crystal	space group	method	result
Pd5Cu2Bi	I4/mmm	DFT-r2SCAN	palladium 4d occupation number per atom 9.4; occupied Pd 4d band center relative to the Fermi level -2.80 eV; copper 3d occupation number per atom 9.8; occupied Cu 3d band center relative to the Fermi level -2.29 eV; bismuth 6s occupation number per atom 1.7; occupied Bi 6s band center relative to the Fermi level -11.56 eV
K(H3PO4)(H2PO4)	P21/c	DFT-r2SCAN	potassium 3p occupation number per atom 6.0; centre of gravity of the occupied K 3p states with respect to the top of the valence band -10.57 eV; hydrogen 1s occupation number per atom 0.4; centre of gravity of the occupied H 1s states with respect to the top of the valence band -7.31 eV; phosphorus 3p occupation number per atom 1.1; centre of gravity of the occupied P 3p states with respect to the top of the valence band -5.14 eV
U2In3Sn3	Pmmm	DFT-r2SCAN	uranium 6d occupation number per atom 2.9; occupied U 6d band center relative to the Fermi level -2.97 eV; uranium 5f occupation number per atom 3.0; occupied U 5f band center relative to the Fermi level -0.91 eV; indium 5s occupation number per atom 1.1; occupied In 5s band center relative to the Fermi level -5.42 eV
RbAs2S4	P-1	r2SCAN+rVV10	rubidium 4p occupation number per atom 6.0; centre of gravity of the occupied Rb 4p states with respect to the top of the valence band -10.46 eV; arsenic 4s occupation number per atom 1.8; centre of gravity of the occupied As 4s states with respect to the top of the valence band -10.15 eV; arsenic 4p occupation number per atom 2.7; sulfur 3p occupation number per atom 4.5